Calculated properties

crystal & space group & case & theory & result & experiment \\
\hline
TlAlH4 & I4/mcm & - & GGA-PBEsol & softest optical mode frequency at q = 0 (negative if unstable) -653.9 1/cm & - \\
wurtzite GaAs & P63mc & +1.2% uniaxial strain along [0001] & GGA-PBEsol & softest optical mode frequency at q = 0 (negative if unstable) 58.37 1/cm & - \\
BiSbI6 & - & sheet & r²SCAN & softest optical mode frequency at q = 0 (negative if unstable) 30.20 1/cm & - \\
zinc-blende cadmium sulphide & - & +1.5% [111] uniaxial strain & GGA-PBE & softest optical mode frequency at q = 0 (negative if unstable) 214.1 1/cm & - \\
Zn$_{4}$Hg$_{2}$Se$_{3}$Te$_{3}$ & #156 & - & DFT-LDA & softest optical mode frequency at q = 0 (negative if unstable) 17.21 1/cm & - \\
TiF$_{2}$Br$_{2}$ & #65 & - & PBE+D3(BJ) & softest optical mode frequency at q = 0 (negative if unstable) 47.09 1/cm & - \\
platinum diselenide & #164 & with the lattice vectors of PtS$_{2}$ & PBE+D3(BJ) & softest optical mode frequency at q = 0 (negative if unstable) 170.2 1/cm & - \\
ordered CdS$_{0.5}$Se$_{0.5}$ & #160 & - & SevenNet-l3i5+D3(BJ) (machine-learned potential) & softest optical mode frequency at q = 0 (negative if unstable) 33.29 1/cm & - \\
LaSbIn2O6 & R32 & - & GGA-PBEsol & softest optical mode frequency at q = 0 (negative if unstable) -163.0 1/cm & - \\
BiSbS3 & - & sheet, +0.8% biaxial strain in its plane & DFT-LDA & softest optical mode frequency at q = 0 (negative if unstable) 51.93 1/cm & - \\
ordered Ge$_{0.25}$Si$_{0.75}$ & #115 & with the lattice vectors of SnSi$_{3}$ & GGA-PBEsol & softest optical mode frequency at q = 0 (negative if unstable) 131.8 1/cm & - \\
nickelskutterudite (NiAs3) & Im-3 & - & GGA-PBE & softest optical mode frequency at q = 0 (negative if unstable) 92.17 1/cm & - \\
MgF2 & P6222 & - & GGA-PBEsol & softest optical mode frequency at q = 0 (negative if unstable) 14.84 1/cm; ε$_{∞}$ (isotropic average) 1.507; static refractive index n(0) averaged over directions 1.228; birefringence (n$_{e}$ − n$_{o}$) 0.002 & MgF2 (P42/mnm): size of the birefringence = 0.012 (single crystal, green light, optically positive); MgF2 (rutile, P42/mnm): electronic permittivity = 1.9; MgF2 (tetragonal, P42/mnm): refractive index = 1.38 (anisotropic) \\
ordered AlSb$_{0.25}$As$_{0.75}$ & #215 & - & GGA-PBEsol & softest optical mode frequency at q = 0 (negative if unstable) 78.06 1/cm; birefringence (n$_{e}$ − n$_{o}$) 0.000 & - \\
CuAg$_{5}$Sb$_{2}$ & #6 & - & PET-MAD-S 1.6 (machine-learned potential) & softest optical mode frequency at q = 0 (negative if unstable) 39.59 1/cm & - \\
ordered Ga$_{0.5}$Al$_{0.5}$BN$_{2}$ & #25 & - & rVV10 & softest optical mode frequency at q = 0 (negative if unstable) 28.13 1/cm & - \\
AgMo & #65 & +1% [001] uniaxial strain & PET-OMAD-S (machine-learned potential) & softest optical mode frequency at q = 0 (negative if unstable) 49.00 1/cm & - \\
zinc silicon nitride & #160 & - & PBE+D2 & softest optical mode frequency at q = 0 (negative if unstable) 162.2 1/cm & - \\
zirconium nitride chloride & - & two-dimensional crystal, in-plane uniaxial ε = -1.5%, ⊥ shortest lattice translation & r²SCAN & softest optical mode frequency at q = 0 (negative if unstable) 118.3 1/cm & - \\
BiSr$_{2}$AsO$_{6}$ & #87 & - & MACE-MPA-0+D3(BJ) (machine-learned potential) & softest optical mode frequency at q = 0 (negative if unstable) -78.54 1/cm & - \\
BaCaSn2O6 & Amm2 & - & rigid-ion Morse (force field) & softest optical mode frequency at q = 0 (negative if unstable) -32.59 1/cm & - \\
ordered In$_{0.5}$Ga$_{0.5}$P$_{0.5}$As$_{0.5}$ & #25 & - & PET-OMAD-S (machine-learned potential) & softest optical mode frequency at q = 0 (negative if unstable) 65.67 1/cm & - \\
CuPt-ordered In$_{0.5}$Al$_{0.5}$P & #160 & -1.5% isotropic strain within the (0001) plane & GGA-PBE & softest optical mode frequency at q = 0 (negative if unstable) 76.72 1/cm & - \\
BeLiAs & #129 & under biaxial strain of +2.25% in the (110) plane, other dimensions fixed & GGA-PBE & softest optical mode frequency at q = 0 (negative if unstable) 106.4 1/cm; ε$_{∞}$ (isotropic average) 9.254; static refractive index n(0) averaged over directions 3.042 & - \\